Simulation summary

m-HfO2, scandium atom occupying a hafnium lattice site (ScHf), defect charge 0, electron spin 1/2, point symmetry ~C1 by r2SCAN on HSE06 geometries (remark: a lower, rearranged state exists) => net spin on all the Hf atoms -0.04 electrons, net spin on all the O atoms 1.05 electrons, net spin on all the Sc atoms -0.01 electrons